Calculated properties

PBE0-D3(BJ)/SMD//B3LYP-D4 run on Si nitride Si-N bond cleavage by F⁻ (Si(NH2)2(OH)-N(SiH3)2 cluster, water as solvent), 3 additional explicit water molecules, 1 M etchant, associative mechanism (remark: this method missed its lab check; ωB97M-V's Si-N barriers are far below those from measured etch rates) finished: largest free energy barrier at 25 °C measured from the reactants or any preceding minimum = 84.8 kJ mol⁻¹, common logarithm of the transition-state theory (TST) rate per bond per second in 1 molar etchant at 25 °C = -2.1
LC-ωPBE-D3(BJ)/SMD//B3LYP-D4 run on Si–O bond cleavage in Si(OSiH3)F2-OSiH3 (SiO2 cluster model) by OH⁻ and N(CH3)4⁺ in aqueous solution, associative mechanism, not the lowest pathway located, 3 additional explicit waters, preformed etchant complex at 1 mol/L (remark: this method missed its lab check) finished: largest free energy barrier at 25 °C measured from the reactants or any preceding minimum = 67.4 kJ mol⁻¹